Simulation summary

PET-MAD-S 1.6 (machine-learned potential) gives CaMg3S4 (space group Pm-3m) a ΔH_mix relative to CaS (Fm3̄m) and MgS (Fm3̄m) of 61.09 meV/atom.